Formula & Space group & Method & Conduction-band effective mass along a [m_e] & me* along b [m_e] & Effective electron mass in the c direction [m_e] \\
\hline
orthorhombic RhSbO4 & Pnc2, No. 30 & r²SCAN & 0.76 & 1.8 & 2.8 \\